DFT results

| Crystal | Space group | Case | Functional | Remark | Result |
|---|---|---|---|---|---|
| rhombohedral LaZrN2 | R-3m, #166 | - | r2SCAN | - | mean density of states in a window of roughly ±0.4 eV centred on EF 0.272 states/eV per atom |
| La3YSb4 | Cmmm | - | WC | - | mean density of states in a window of roughly ±0.4 eV centred on EF 0.190 states/eV per atom |
| orthorhombic LaCoIr | Imma, #74 | substitutional Pt on the Co site, dopant: Pt, 25% | rSCAN | - | mean density of states in a window of roughly ±0.4 eV centred on EF 0.908 states/eV per atom |
| A15 Cr3Rh | Pm-3n, #223 | substitutional Au on the Rh site, substituted fraction x = 1/8 | HSE06 | - | mean density of states in a window of roughly ±0.4 eV centred on EF 0.822 states/eV per atom |
| tetragonal ZrPd5As | P4/mmm, #123 | neutral As-on-Pd antisite (12-fold site), supercell size: 28 atoms | r2SCAN+rVV10 | - | mean density of states in a window of roughly ±0.4 eV centred on EF 0.425 states/eV per atom |
| cubic nickel diantimonide | Pa-3, #205 | neutral B in an interstitial position, supercell size: 24 atoms | HSE06 | - | mean density of states in a window of roughly ±0.4 eV centred on EF 0.289 states/eV per atom |
| Mg2Pd3Sn2 | R3m | Cd substituting for Pd (site 2 of 3), 1 in 12 | SCAN | - | mean density of states in a window of roughly ±0.4 eV centred on EF 0.363 states/eV per atom |
| orthorhombic Ba2Ag3In4Ga | C222, #21 | substitutional Mg on the In site (site 3 of 3), substituted fraction x = 1/12 | LDA | - | mean density of states in a window of roughly ±0.4 eV centred on EF 0.546 states/eV per atom |
| rhombohedral Hf2Ta2C3 | R3m, #160 | neutral missing Ta atom (3-fold site), supercell size: 28 atoms | MVS | doubtful: the average over energy may be far from the value at the Fermi level itself, and can even change the other way | mean density of states in a window of roughly ±0.4 eV centred on EF 0.343 states/eV per atom |
| tetragonal Ti2TaCo3 | P4/mmm, #123 | - | AM05 | - | mean density of states in a window of roughly ±0.4 eV centred on EF 1.028 states/eV per atom |
| trigonal Ba3Ta2TiO9 | P-3m1, #164 | - | HSE06 | - | mean density of states in a window of roughly ±0.4 eV centred on EF 0.207 states/eV per atom; ΔE_mix vs. Pm-3m BaTiO3 and Pm-3m BaTaO3 -34.71 meV atom⁻¹ |
| tetragonal Co5Pd3 | I4/mmm, #139 | - | PBEsol+SOC | - | mean density of states in a window of roughly ±0.4 eV centred on EF 1.139 states/eV per atom; highest spin magnetic moment among all atomic sites 1.812 Bohr magnetons; magnitude of the largest atomic orbital magnetic moment 0.095 Bohr magnetons |
| trigonal RuNiCu | P3m1, #156 | - | HSE06 | - | mean density of states in a window of roughly ±0.4 eV centred on EF 0.710 states/eV per atom |
| BaSc2S3 | P-3m1 | - | MS-PBEl | - | mean density of states in a window of roughly ±0.4 eV centred on EF 0.453 states/eV per atom |
| orthorhombic Co2HfCSi | Cmcm, #63 | - | r2SCAN | - | mean density of states in a window of roughly ±0.4 eV centred on EF 0.693 states/eV per atom |
| monoclinic AgCu4Zn8 | C2/m, #12 | - | HSE06 | - | mean density of states in a window of roughly ±0.4 eV centred on EF 0.176 states/eV per atom |
| trigonal ScCuIn | P31m, #157 | neutral missing Cu atom (next to 6 In and 3 Sc), supercell size: 27 atoms | r2SCAN+SOC | - | mean density of states in a window of roughly ±0.4 eV centred on EF 0.488 states/eV per atom |
| monoclinic Sc5Ir6Sn | C2/m, #12 | neutral B in an interstitial position, supercell size: 24 atoms | optB88-vdW | - | mean density of states in a window of roughly ±0.4 eV centred on EF 0.376 states/eV per atom |
| tetragonal Ti4Hf3C3N4 | I4mm, #107 | - | r2SCAN+SOC | - | mean density of states in a window of roughly ±0.4 eV centred on EF 0.314 states/eV per atom |
| triclinic Sr3LaTa2Fe2O12 | P1, #1 | substitutional F on the O site (site 3 of 12), dopant: F, 8.33% | r2SCAN+rVV10 | - | mean density of states in a window of roughly ±0.4 eV centred on EF 0.066 states/eV per atom; spin polarisation in the vicinity of the Fermi level -100 %; total spin moment ms of the cell 8 Bohr magnetons; highest spin magnetic moment among all atomic sites 3.557 Bohr magnetons |
| trigonal Ge4Si5C3 | P3m1, #156 | - | MVS | - | mean density of states in a window of roughly ±0.4 eV centred on EF 0.125 states/eV per atom |
| Pu2Ir3Rh3B4 | P6/mmm | - | r2SCAN | - | mean density of states in a window of roughly ±0.4 eV centred on EF 0.549 states/eV per atom; spin polarisation in the vicinity of the Fermi level 58.16 %; highest spin magnetic moment among all atomic sites 4.990 Bohr magnetons |
| tetragonal ScCu2O4 | I4_1/a, #88 | neutral H in an interstitial position, supercell size: 28 atoms | r2SCAN | - | mean density of states in a window of roughly ±0.4 eV centred on EF 0.196 states/eV per atom; spin polarisation in the vicinity of the Fermi level 83.97 %; total spin moment ms of the cell 5 Bohr magnetons; highest spin magnetic moment among all atomic sites 0.596 Bohr magnetons |
| tetragonal Ti2TaNi2Al5 | P4/mbm, #127 | neutral missing Al atom (next to 4 Al, 4 Ni and 4 Ti), supercell size: 40 atoms | PBEsol | - | mean density of states in a window of roughly ±0.4 eV centred on EF 0.622 states/eV per atom |
| tetragonal BaAu2GaGe | I-4m2, #119 | - | r2SCAN | - | mean density of states in a window of roughly ±0.4 eV centred on EF 0.444 states/eV per atom |
| hexagonal Y10Ga3Bi3 | P-62m, #189 | substitutional Lu on the Y site (next to 3 Bi, 2 Ga and 10 Y), substituted fraction x = 1/20 | HISS | - | mean density of states in a window of roughly ±0.4 eV centred on EF 0.442 states/eV per atom |
| La2Ta2O5Se2 | I4/mmm | - | r2SCAN | - | mean density of states in a window of roughly ±0.4 eV centred on EF 0.342 states/eV per atom |
| TiTaRu6 | P4/mmm | neutral Ta vacancy, 32-atom cell | r2SCAN+SOC | - | mean density of states in a window of roughly ±0.4 eV centred on EF 1.190 states/eV per atom |
| La8Bi2AsP3Te2 | C2/m | - | r2SCAN | - | mean density of states in a window of roughly ±0.4 eV centred on EF 0.334 states/eV per atom; ΔE_mix vs. P2/m La4BiAs2Te and P2/m La4BiP2Te 0.552 meV atom⁻¹ |
| SrCuO2 | Cmcm | Y substituting for Sr, 1 in 8 | N12 | - | mean density of states in a window of roughly ±0.4 eV centred on EF 0.237 states/eV per atom |
| rhombohedral MgCdPt3Si | R3m, #160 | - | LAK | doubtful: the average over energy may be far from the value at the Fermi level itself, and can even change the other way | mean density of states in a window of roughly ±0.4 eV centred on EF 0.241 states/eV per atom |
| B2 iron monoaluminide | - | substitutional Hf on the Fe site, substituted fraction x = 1/16 | PBEsol | - | mean density of states in a window of roughly ±0.4 eV centred on EF 1.076 states/eV per atom; spin polarisation in the vicinity of the Fermi level -50.73 %; highest spin magnetic moment among all atomic sites 0.603 Bohr magnetons |